Crystal & Space group & System & Method & Result \\
\hline
Ti2Ir2SnS & No. 122 & - & r²SCAN & K0 163 GPa \\
Ta2ReAu & No. 129 & - & r²SCAN & ρ 18.25 g cm⁻³; energy above the convex hull of competing phases 58 meV atom⁻¹; cohesion energy 6.91 eV atom⁻¹; N(EF) 0.41 per eV per atom \\
BiGaO3 & No. 161 & - & HSE06 & calculated min. direct gap 4.46 eV \\
Ca2PbBiMn5AlO16 & No. 6 & - & r2SCAN+U+rVV10 & ρ 5.62 g cm⁻³; energy above the convex hull of competing phases 20 meV atom⁻¹ \\
Y5Ta2O12 & C2/m & - & r²SCAN & E_form -3.63 eV atom⁻¹ \\
TlGeCl3 & Pna21 & - & r²SCAN & r2SCAN high-frequency relative permittivity 4.03 \\
LiWIn26P26 & No. 216 & - & HSE06 & calculated band-gap energy 0.63 eV \\
Na2La2Th5 & No. 164 & - & r2SCAN+rVV10 & E_form 0.02 eV atom⁻¹ \\
HeHf18 & No. 187 & spin polarization neglected & r²SCAN & E_form 0.15 eV atom⁻¹ \\
HfRuIrIn & No. 216 & - & PBEsol & ρ 14.86 g cm⁻³; energy above the convex hull of competing phases -17 meV atom⁻¹; N(EF) 0.10 per eV per atom \\
PdReN2 & No. 187 & - & r²SCAN & calculated band-gap energy 0.00 eV \\
Ge2As2O7 & No. 2 & - & r²SCAN & volume 15.9 Å³ per atom \\
Y3Pd2 & No. 127 & (201)-oriented surface & r²SCAN & specific surface energy 1.11 J/m^2 \\
MnCo2Ir5 & No. 38 & - & r²SCAN & volume 13.4 Å³ per atom \\
NiZr2N3 & No. 11 & (10-1)-oriented surface & r²SCAN & E_vac − E_VBM 3.95 eV \\
BaNb2O6 & No. 55 & point defect H_{i} & r2SCAN, against HSE06's band edges & position of the defect's donor level below E_CBM 0.34 eV; trap depth of the deepest defect level, relative to the nearest band edge 0.34 eV; defect acceptor level above the valence band edge 3.74 eV; formation energy of H_i⁺ at the VBM relative to H2 gas -2.11 eV \\
BaCaGe & Pnma & - & r²SCAN & net magnetic moment μ 0.00 Bohr magnetons per atom \\
angelellite (Fe4O3(AsO4)2) & P-1 & - & r²SCAN & modulus of rigidity (G) 64 GPa; Young's modulus 164 GPa \\
LiSr4AgAs2Te2 & Pmmn & - & a fit to the RPA's screening (on r2SCAN's bands) & range-separation parameter 1.17 Å⁻¹ \\
Al3GeS2 & No. 156 & - & r²SCAN & ρ 2.68 g cm⁻³; energy above the convex hull of competing phases 139 meV atom⁻¹; cohesion energy 4.02 eV atom⁻¹; N(EF) 0.16 per eV per atom \\
Ni4TlPb4Bi8 & Pm & - & r²SCAN & modulus of rigidity (G) 6 GPa; Young's modulus 16 GPa \\
AcSnGe & No. 109 & - & r²SCAN & net magnetic moment μ 0.00 Bohr magnetons per atom \\
NaTaW2N4 & No. 194 & - & r2SCAN+rVV10 & volume 10.5 Å³ per atom \\
Ba7SrPb6Ti2O24 & No. 146 & - & HSE06 & calculated band-gap energy 1.91 eV \\
GaAl5Sb2As4 & No. 115 & - & HSE06 with spin-orbit coupling & calculated band-gap energy 1.20 eV \\
Ti3W2NiCu3 & No. 63 & - & r²SCAN & volume 13.9 Å³ per atom \\
Li2BaGe2N4 & No. 83 & - & r2SCANh & volume 12.2 Å³ per atom \\
W2B3 & No. 63 & - & r²SCAN & modulus of rigidity (G) 168 GPa; Young's modulus 434 GPa \\
(C3AsN3BrF7)(C3AsN3F8)3 & No. 1 & (011)-oriented surface & r2SCAN+rVV10 & specific surface energy 0.11 J/m^2 \\
Pd3Pb3Bi4 & No. 97 & spin polarization neglected & r2SCAN+rVV10 & volume 24.6 Å³ per atom \\
TaNCl2 & P63/m & - & r2SCAN+rVV10 & ρ 4.67 g cm⁻³; energy above the convex hull of competing phases 74 meV atom⁻¹; cohesion energy 5.38 eV atom⁻¹ \\
Nb3Te4 & No. 176 & - & r²SCAN & E_form -0.56 eV atom⁻¹ \\